Q: What does r2SCAN+rVV10//rev-vdW-DF2 give for the reaction AlH3(N(CH3)3)* → AlH2(N(CH3)3)* + H* on Al-terminated θ-CuAl2(001) (remark: this method puts whole depositions too far uphill)?
A: The ΔE_rxn (species adsorbed separately) is 0.43 eV.

Task: estimate the one-shot HSE06 on r2SCAN+rVV10 orbitals and geometries result for an unsupported (110) slab of rutile GeO₂ (space group P42/mnm) containing 4 cation layers (2×1 cell, with 2 × (O replaced by 2 F) on each face per 36 Å² cell) (remark: not checked against measurements; the k-mesh can miss a band edge).
Answer: mean electron affinity χ of the two faces, referenced to the bulk conduction band minimum 6.89 eV

Task: estimate the optB88-vdW//rev-vdW-DF2 result for the reaction Ir(MeCp)(chd)(g) + 3/4 HCHO(g) → Ir(s) + cyclo[C(CH2)CHCHCHCH](g) + C6H6(g) + 3/4 CH4(g) + 3/4 H2O(g) (chd: 1,3-cyclohexadiene) (remark: this method missed its lab check, putting depositions too far uphill).
Answer: reaction energy (electronic) -1.24 eV, Gibbs free energy change at 200 °C for gaseous reactants and products each at 1 bar -2.60 eV, Gibbs free energy change at 300 °C for gaseous reactants and products each at 1 bar -2.86 eV and Gibbs free energy change at 400 °C for gaseous reactants and products each at 1 bar -3.13 eV

Task: estimate the HISS result for a near-interface Si vacancy in Si₄O₅N₂/Si(001) (depth 8.9 Å in Si (interface 2), site coordinated by 4 Si) (remark: one site in one model; a nearby site is lower; a lower state of another sort isn't counted; the defect moves or rebonds away from this site; a broken-symmetry spin state; the same calculation in HSE06 missed its lab check).
Answer: U_eff (q = -1) 0.27 eV

Task: estimate the HSE06 on r2SCAN geometries result for an O atom (bonded to 1 In, 1 Ga and 1 Zn; 2.76 Å from the defect) at an O vacancy holding one H (charge -1; as H on metal; the missing O was bonded to 3 In and 1 Ga; nearest metals Ga at 1.9 Å, In at 2.6 Å, In at 2.7 Å, In at 3.1 Å and Ga at 3.2 Å) in amorphous InGaZnO4 of low density (5.53 g/cm³) (remark: such values missed their lab check; a learned potential made the glass; metals trap two of the electrons, and in HSE06 such forms are almost never as stable as charge +1; includes a lasting rearrangement of the glass).
Answer: ¹⁷O NMR quadrupolar coupling parameter C_Q 4.65 MHz

Task: estimate the PBE0-D3(BJ)/SMD//B3LYP-D4 result for the aqueous cleavage of the Si-O bond of Si(OH)3-OSO2OH (a cluster model of SiO2 in sulfuric acid) by H3PO4 (3 added explicit waters, c(etchant) = 1 mol/L, along the associative path) (remark: this method missed its lab check; in ωB97M-V/SMD it lies below a neighboring minimum, so is no barrier from that side).
Answer: ΔG‡ of the second TS (Si–O scission with H transfer, 25 °C) measured from the separated reactants -8.0 kJ mol⁻¹

Q: What does LDA on r2SCAN+rVV10 geometries give for a wurtzite-structured Al₀.₆₇Sc₀.₃₃N(0001) thin film with titanium-terminated TiB₂(0001) top and bottom electrodes shorted together (film thickness: 8 cation planes, alloy order: zigzag minority-cation chains, electrodes: AlB₂-type TiB₂ strained to the film, interfaces: abrupt, single domain) (remark: not checked against measurements; the electrode is strained by up to 6.8%; sensitive to spin)?
A: The out-of-plane internal field E_int in the film (positive if parallel to the polarization) is 5.6 MV/cm.

Q: What does transition-state theory on HSE06-D3(BJ)//r2SCAN+rVV10 with a ωB97M-V cluster correction give for the etch step (*O)2SiF2 + CH2F2(g) → (*O)SiF3 + *OCH2F (CH2F2 breaking the Si-O back bond; once the site has reacted with 1 HF) on amorphous SiO₂ surface with a coverage of 4.1 OH/nm² (Si site with initial bond lengths Si-F 1.57, 1.58 Å and Si-O 1.60, 1.61 Å, breaking the 1.61 Å bond, 1.45 nm² cell) (remark: r2SCAN+rVV10 missed its lab check on barriers; one patch of a glass that a learned potential made; one site of one small amorphous model; the surface is metastable, as it has a lower form)?
A: The decadic logarithm of the barrier-crossing frequency per vacant site in s⁻¹ from the gas at 1 Torr and 25 °C is -33.4, the decadic logarithm of the barrier-crossing frequency per vacant site in s⁻¹ from the gas at 1 Torr and 250 °C is -18.6, the decadic logarithm of the barrier-crossing frequency per vacant site in s⁻¹ from the gas at 1 Torr and 600 °C is -10.4, the decadic logarithm of the barrier-crossing rate constant in s⁻¹ from the adsorbed state at 25 °C is -29.7, the decadic logarithm of the barrier-crossing rate constant in s⁻¹ from the adsorbed state at 250 °C is -12.1 and the decadic logarithm of the barrier-crossing rate constant in s⁻¹ from the adsorbed state at 600 °C is -2.6.

Q: What does r2SCAN with semicore states give for an O atom (bonded to 4 Zn at 1.91 to 2.01 Å) in a-InZnO (In:Zn = 1:2) (defect-free, melt-quenched sample 2) (remark: such values missed their lab check; a learned potential made the glass)?
A: The ¹⁷O NMR quadrupolar coupling parameter C_Q is 1.80 MHz.

Task: estimate the LAK + Landauer transport result for O interstitial at the 53° asymmetric GB (12 -10 -2 3)/(-4 -6 10 13) in hcp Ru (site 135 of 161, sorted from most to least stable with an ML potential, 0.77 solute atoms nm⁻²) (remark: the same calculation in r2SCAN missed its lab check on pure metals' clean boundaries; may depend on the cell's size).
Answer: solute contribution to the specific grain boundary resistance 0.067 fΩ m², resistance-area product 0.862 fΩ m², ⟨R⟩ from the (12 -10 -2 3) grain side 54.3 %, ⟨R⟩ from the (-4 -6 10 13) grain side 61.2 % and area-normalized Landauer conductance 0.6704 ×10¹⁵ S/m²

Q: What does DFT-PBEsol give for Nb_Ti in hcp Ti (remark: this method missed its lab check)?
A: The relaxation volume is 1.3 Å^3, the strain derivative of the formation energy under tensile biaxial strain in the (001) plane is 7 meV/% and the dE_f/dε (uniaxial stress ∥ [100], tensile ε > 0) is 2 meV/%.

Q: What does r2SCAN-D4//ωB97X-D3(BJ) give for gaseous WHCl⁻ (sextet, anion of: chlorohydridotungsten)?
A: The electronic energy of the quartet relative to the sextet is 0.54 eV.

Task: estimate the ωB97M-V//ωB97X-D3(BJ) result for the gas-phase dissociation ReO(NMe2)⁻ → ReO⁻ + NMe2 (remark: not checked against measurements).
Answer: ΔE_diss(0 K) 3.51 eV

Task: estimate the PBE0-D3(BJ) on r2SCAN+rVV10 geometries result for one H2 molecule in amorphous Si₄₄N₆₂H₂₆ (a model of SiN:H at 20 at.% H concentration) (most stable site in a single supercell, center 2.02 Å from the nearest unperturbed host atom, shortest guest–host distance d(H–H) = 2.01 Å) (remark: not checked against measurements; the glass is a bond-switching model).
Answer: solution energy (relative to the free gas, negative if bound) -0.10 eV

Q: What does scalar-relativistic PBE0 give for a free pair of neutral calcium and gold atoms (lowest electronic state found, head-on collision, vs. center-of-mass energy) (remark: not checked against measurements)?
A: The turning-point distance for a collision energy of 1000 eV is 0.633 Å and the turning-point distance for a collision energy of 3000 eV is 0.4472 Å.

Q: What does r2SCAN ΔSCF on r2SCAN+rVV10 geometries give for a surface Hf atom (bonded to 6 O, and to N of the adsorbate; 1.7 Å below the adsorbate-free surface's top heavy atom; one of 2 alike) beside the adsorbed product of the step O-Hf(NEtMe)3* → O-Hf(NEtMe)(NMeCHMe)* + HNEtMe (earlier: Hf(NEtMe)4 binds at O-H and loses NEtMe as HNEtMe) on hydroxylated m-HfO₂(1̄11) slab with 2.3 singly coordinated and 2.3 bridge-bonded OH groups per nm² of surface (θ = 0.76 nm⁻²) (remark: its lab check passed, but had no case like this; the product may have lower forms; less sure for a transition metal in a compound)?
A: The initial-state part of BE(Hf 4f7/2) − BE(substrate Hf 4f7/2) is -0.06 eV.

Task: estimate the scalar-relativistic Hartree-Fock result for a free pair of neutral sodium and germanium atoms (lowest-energy state found, with respect to the isolated atoms) (remark: not checked against measurements).
Answer: interaction energy ΔE_int at 0.45 Å 962.4 eV, interaction energy ΔE_int at 0.5 Å 709.6 eV, interaction energy ΔE_int at 0.6 Å 416.8 eV, interaction energy ΔE_int at 0.7 Å 255.8 eV, interaction energy ΔE_int at 0.8 Å 152.9 eV and interaction energy ΔE_int at 0.9 Å 92.40 eV

Task: estimate the r2SCAN+rVV10 result for the reaction H(surface) + HI(g) → I(surface) + H2(g) on Ge(111):H, one H on each top Ge atom, after substituting I for 4.8 H per nm² (cell area 1.25 nm²) (remark: this method missed its lab check on metals).
Answer: mean energy of reaction for building up this coverage from zero -0.94 eV and interval-averaged reaction energy (coverage from 2.4/nm² to the current coverage) -0.82 eV

Task: estimate the ωB97M-V/C-PCM//B3LYP-D4 result for the aqueous Sc(OH)₂(H₂O)-NHSc(OH)₂(H₂O) + HF reaction (Sc–N cleavage, ScN cluster model) (3 additional explicit water molecules, 1 M etchant, pathway in which the metal first binds the incoming group) (remark: this method missed its lab check; the change with temperature is unreliable; the metal has fewer neighbors than in many solids, so may react far more easily than its film; the metal may hold too few waters; ωB97M-V's barriers on metals are below measured ones; forms with a further bridge, which can be much lower, were left out).
Answer: log10(k_Eyring/s⁻¹) per bond at 80 °C with 1 mol/L etchant 0.1

Task: estimate the PBE0-D3(BJ) on r2SCAN+rVV10 geometries result for one N2 molecule in vitreous HfSiO₄ (at one supercell's bottleneck, with a closest N–O contact of 2.42 Å and its centre 1.55 Å from the nearest atom of the empty host) (remark: not checked against measurements; a learned potential made the glass; bonds of the glass change; what the saddle joins is unconfirmed; the top is approximate, as no saddle converged).
Answer: energy barrier for permeation from the gas phase to the highest saddle point on the most favourable path through the glass 1.94 eV and E_a for diffusion (highest transition state on the easiest route through the glass vs. the most stable site) 1.93 eV

Task: estimate the LAK result for Zr₅SiSb₃ in No. 193 (cell and coordinates from the r²SCAN meta-GGA).
Answer: mean Fermi velocity v_F 3.99 ×10⁵ m/s

Q: What does LAK + Boltzmann transport with a constant mean free path give for RbAu₃Ga₂ in No. 62 (r2SCAN-optimized geometry with lattice parameters b < c < a) (remark: the same calculation in r2SCAN missed its lab check; so anisotropic that a polycrystal's value can lie far from the mean)?
A: The low-field ordinary Hall constant at 295 K for a field applied along the a direction (positive if hole-like) is -15.7 ×10⁻¹⁰ m³/C, the low-field Hall coefficient R_0 for H ∥ b at T = 295 K is 20.2 ×10⁻¹⁰ m³/C, the ordinary Hall coefficient R_0 in the low-field limit (T = 295 K, H ∥ c, negative for electrons) is 9.12 ×10⁻¹⁰ m³/C and the orientationally averaged weak-field ordinary Hall coefficient at 295 K is 4.53 ×10⁻¹⁰ m³/C.

Task: estimate the DFT-r2SCAN result for an O atom (bonded to 2 Ga and 2 Zn at 1.85 to 2.43 Å) in amorphous indium gallium zinc oxide with an atomic ratio of In:Ga:Zn = 1:3:6 (defect-free, melt-quenched sample 4) (remark: such values missed their lab check; a learned potential made the glass).
Answer: ¹⁷O NMR quadrupolar coupling parameter C_Q 3.53 MHz and quadrupole asymmetry parameter η 0.77

Q: What does a collision-limit estimate on CCSD(T)//PBE0-D3(BJ) give for the gas-phase reaction SnCl4(NH3) → SnCl4 + NH3 (remark: not checked against measurements)?
A: The log10 k_∞ (s⁻¹), upper bound, 200 °C is 10.7, the log10 k_∞ (s⁻¹), upper bound, 300 °C is 11.7 and the log10 k_∞ (s⁻¹), upper bound, 400 °C is 12.5.

Q: What does scalar-relativistic ωB97M-V give for a free pair of neutral antimony and iodine atoms (lowest-energy state found, with respect to the isolated atoms) (remark: not checked against measurements)?
A: The interaction energy ΔE_int at 0.8 Å is 780.0 eV, the interaction energy ΔE_int at 0.9 Å is 497.6 eV, the interaction energy ΔE_int at 1 Å is 318.1 eV, the interaction energy ΔE_int at 1.1 Å is 207.0 eV, the interaction energy ΔE_int at 1.2 Å is 137.8 eV and the interaction energy ΔE_int at 1.3 Å is 93.49 eV.

Q: What does harmonic transition-state theory on optB88-vdW//rev-vdW-DF2 give for the reaction ZnCl2* → ZnCl* + Cl* on Rh(111) (remark: the same calculation in rev-vdW-DF2 missed its lab check on barriers)?
A: The log10 k_f(200 °C) in s⁻¹ is 10.9, the log10 k_f(300 °C) in s⁻¹ is 11.2, the log10 k_f(400 °C) in s⁻¹ is 11.4, the lg(k_rev/s⁻¹) at 300 °C, site-normalised, unit coverages is 8.6 and the log10 of the probability of reaction per surface impingement from the gas at 300 °C is 0.0.

Q: What does DFT-HSE06 give for monoclinic (P21/c) ZrO2 with Be on 3.12% of the cation sites and compensating vacancies on 1.56% of the O sites (stress-free, one quasi-random Zr31BeO63 cell) (remark: not checked against measurements)?
A: The ε_∞ (mean) is 4.44.

Q: What does DFT-r2SCAN give for V_Si in 4H-SiC in No. 186 (most stable geometry for each charge state) (remark: not checked against measurements)?
A: The lowest eigenvalue of the elastic dipole tensor in charge state -1, with the Fermi level at the VBM (positive for lattice expansion) is 2.1 eV, the elastic dipole P_mid (intermediate eigenvalue, positive for outward expansion of the crystal), charge -1, E_F = VBM is 2.1 eV and the most positive principal value of the elastic dipole tensor for charge state -1, Fermi level pinned at the VBM (positive for an expansive defect) is 6.0 eV.

Task: estimate the r2SCAN+rVV10//rev-vdW-DF2 result for the reaction W((CH3)3CN)2(N(CH3)2)* → W((CH3)3CN)(N(CH3)2)* + (CH3)3CN* on Si-terminated tetragonal WSi2(112) (remark: the same calculation in rev-vdW-DF2 missed its lab check).
Answer: forward activation barrier from the adsorbed reactant 1.30 eV

Task: estimate the r2SCAN-D4//ωB97X-D3(BJ) result for ion-pair production in the gas phase (e + SbH₂(SH) → SbH₂⁺ + SH⁻ + e) (remark: not checked against measurements).
Answer: 0 K thermochemical threshold energy 9.12 eV

Q: What does BEEF-vdW on rev-vdW-DF2 geometries give for an ordered monolayer of the amine C12H27N (R-NH2 → RNH2*, R = dodecyl) on bare Co(0001) (4.76 molecules per nm², 1 per cell) (remark: not checked against measurements; uncertain by about 0.2 μB)?
A: The m_spin(coated FM slab) − m_spin(uncoated FM slab) is -0.3 μB per molecule.

Task: estimate the DFT-r2SCAN result for interstitial C diffusion in cassiterite (SnO₂) (path: the lowest for long-range travel along one line, charge +4) (remark: not checked against measurements).
Answer: migration energy ΔE_m 0.85 eV